DFT results

1. CrCo5 (Amm2), (010) surface, 3.7 Å film: DFT (PBEsol) (remark: doubtful) surface energy 3.2 J/m2
2. (112̄0)-oriented MnFe₃Co₃ surface (R3m), 6.1 Å thick layer: r2SCAN meta-GGA (remark: doubtful) surface energy 2.2 J/m2
3. (110)-oriented Sr₂MgBi₂ surface (Cmc2₁), 18.8 Å thick layer: optB88-vdW (remark: doubtful: it includes the strain energy of another functional's geometry) surface energy 0.9 J/m2
4. Hf2Mn3Ge (P63/mmc), (10-10) surface, 12.8 Å film: SevenNet-0 (machine-learned potential) surface energy 2.1 J/m2